We ran r2SCAN+rVV10 on one Sr adatom on freestanding monolayer h-BN with a ring vacancy of six atoms whose 6 edge atoms each bear one H (adsorbed state, relaxed) (remark: this method missed its lab check) and found that its distance of the atom from the monolayer mid-plane is 2.85 angstrom.